DFT results

We ran PBEsol ΔSCF on r2SCAN+rVV10 geometries on a surface Ta atom (bonded to H and 10 Ta; level with the adsorbate-free surface's top heavy atom; one of 2 alike) beside reacted HCl (split into Cl (on Ta) and H (on Ta)) on bare Ta(110) (coverage 0.81 per nm²) (remark: other products may be lower) and found that its Fermi-referenced Ta 4f7/2 XPS binding energy calibrated to a single measured peak is 21.90 eV and its Ta 4f7/2 CLS relative to the substrate component is 0.34 eV.

We ran PBEsol ΔSCF on r2SCAN+rVV10 geometries on a surface Ta atom (bonded to 5 N, and to F of the adsorbate; 0.5 Å below the adsorbate-free surface's top heavy atom; one of 2 alike) beside reacted NF3 (split into N (on Ta) and 3 × F (on Ta)) on uncovered, distorted (100) face of TaN in its cubic phase (coverage 0.65 per nm²) (remark: its lab check passed, but had no case like this; the thin slab distorts; the surface is metastable, as it has a lower form; the slab is probably too thin, so it may be 0.4 eV off; its calibration, in a metal, may not carry over; other products may be lower) and found that its Fermi-referenced Ta 4f7/2 XPS binding energy calibrated to a single measured peak is 24.06 eV.